Simulation summary

* Cd2SSe [P-4m2], +3% biaxial strain in the (001) plane: PET-OMat-S (machine-learned potential) average volume per atom 28.4 A^3/atom
* h-BN [P63/mmc, #194], ε_[1-100] = -2.4%, uniaxial: revPBE (remark: doubtful) hole conductivity effective mass (directional harmonic mean) 1.199 m_0
* rock-salt CaSe [Fm-3m], +2.4% uniaxial strain along [111]: DFT-PBEsol lowest optical-branch frequency at the BZ center (negative for an imaginary mode) 176.3 cm-1, orientationally averaged electronic relative permittivity εr,∞ 5.819, isotropically averaged refractive index n(λ → ∞) 2.412, optical birefringence (extraordinary minus ordinary) 0.010 [expt.: unstrained CaSe (B1, Fm-3m): refractive index = 2.274 (at 589 nm); unstrained CaSe (rock-salt, Fm-3m): electronic permittivity = 5.1]
* zeta-Nb2O5, uniaxial [100] strain of -1.5%, laterally clamped: DFT-PBEsol strain energy 2.575 meV/atom, uniaxial stress (tension positive) -4.330 GPa
* RuNiAg [Fmm2, #42]: AM05 mean density of states in a window of roughly ±0.2 eV centred on EF 1.588 states/eV per atom, average vF 2.353 10⁵ m/s, spin polarization around the Fermi energy -18.26 %, maximum spin magnetic moment on a single atom 0.531 μ_B
* collapsed tetragonal LaFe2As2: MACE-MPA-0 (machine-learned potential) bulk modulus B0 122 GPa
* GeSiO4 [C2], +1.5% biaxial strain in the (001) plane: DFT-PBE distance from O to its farthest first-shell neighbor 1.758 Å, (001) out-of-plane strain -0.246 %
* WPtS4 [P2/m, #10], P = 6 GPa: DFT-PBEsol average volume per atom 16.6 A^3/atom
* MnFePtPd5 [Pmmm]: DFT-PBEsol (remark: doubtful) mean density of states in a window of roughly ±0.2 eV centred on EF 0.740 states/eV per atom, spin polarization around the Fermi energy -8.91 %
* SnGe4S5 [R3m]: PET-OMat-S (machine-learned potential) lowest optical-branch frequency at the BZ center (negative for an imaginary mode) 41.82 cm-1
* CdCl2-type NiCl2: PET-OMat-S+D3(BJ) (machine-learned potential) (remark: without LO-TO splitting) ω_max(Γ) 262 cm-1
* Ag2CuSn [P-6m2, #187], P = 12 GPa: DFT (LDA) mean density of states in a window of roughly ±0.2 eV centred on EF 0.286 states/eV per atom
* ordered Hf0.25Ti0.75Si [Pm, #6], -4.5% (001) biaxial strain: DFT (LDA) computed band gap 0.00 eV
* Al2NP [R3m, #160], -1.2% (0001) biaxial strain: DFT-PBEsol lowest optical-branch frequency at the BZ center (negative for an imaginary mode) 146.3 cm-1
* Sr4Hf3O10 [I4/mmm, #139]: HSE03 computed band gap 4.97 eV
* K2TaNbO6 [P4/mmm]: DFT-PBEsol E_form -2.70 eV/atom